DFT results

[HSE06] (11-20)-oriented trigonal SrBeSbH surface (space group P3m1, #156), slab thickness = 4.2 Å: theoretical bandgap = 2.01 eV
[HSE06] SrCaPb (space group Pnma), Na substituting for Ca, 25% Na: theoretical largest energy gap near the Fermi level = 0.621 eV, theoretical energy of the lowest unoccupied state relative to the highest occupied state = 0.000 eV
[r2SCAN] (0 0 1)-oriented monoclinic TaPt3Ni surface (space group C2/c, #15), slab thickness = 8.9 Å: surface energy = 2.12 J/m2
[HSE06] Na2Li2PbSb2, film, in (10-11) orientation,, thickness ≈ 8 Å, indices referred to the ordered cell, In substituted for the outermost Li: theoretical bandgap = 0.85 eV
[HSE06] HfGe, film, in (001) orientation,, approximately 10 Å thick: theoretical bandgap = 0.00 eV
[PBEsol] (1 1 0)-oriented tetragonal RhPtNiAl3 surface (space group P4mm, #99), slab thickness = 6.2 Å: average DOS within approximately ±0.2 eV of the Fermi level = 0.473 states/eV per atom
[PBEsol] NiAs-type nickel polonide: average DOS within approximately ±0.2 eV of the Fermi level = 0.575 states/eV per atom, avg. Fermi velocity vF = 5.584 10⁵ m/s, Voigt–Reuss–Hill shear modulus = 37.41 GPa, polycrystalline Young's modulus (Hill) = 100.3 GPa, single-crystal elastic constant C11 = 155.4 GPa, single-crystal elastic constant C12 = 86.22 GPa
[HSE06] orthorhombic YScN2 (space group Pmm2, #25), substitutional S on the N site (S_N) (site 7 of 8), 1/16 substitution: theoretical largest energy gap near the Fermi level = 0.782 eV, theoretical energy of the lowest unoccupied state relative to the highest occupied state = 0.000 eV